initially adsorbate-free Al(110) slab with F added at an areal density of 8.9 nm⁻², recoil ejection of AlF from the surface, outward normal recoil on the AlF moiety as a whole, bridging ligands shared with neighbours included, surface coordination 7 Al-Al/1 F-Al, Al 4.31 Å down from the highest atom, 0.90 nm² surface cell, 0 K, 6.032 eV, one trajectory by r2SCAN molecular dynamics -> AlF restoring force (t = 206.67 fs) 0.27 eV/Å, AlF restoring force (t = 321.09 fs) -0.01 eV/Å, AlF restoring force (t = 422.43 fs) -0.28 eV/Å, AlF restoring force (t = 474.73 fs) -0.22 eV/Å, AlF restoring force (t = 517.23 fs) -0.08 eV/Å, AlF restoring force (t = 559.73 fs) -0.42 eV/Å